| Formula | Case | Functional | Remark | Product-state energy referenced to the isolated neutral passivated defect and gaseous H$_{2}$ [eV] |
|---|---|---|---|---|
| O dangling bond (one Si neighbour) near the interface of SiO$_{2}$ on Si-matched strained Si$_{0.5}$Ge$_{0.5}$(001) | 5.3 Å into the amorphous SiO2 from interface 1, total charge 0, reaction: O-H + H′2 → O-H′ + HH′ | r2SCAN meta-GGA | one path at one site in one model; the products have a lower arrangement; the same calculation in HSE06 missed its lab check | 0.06 |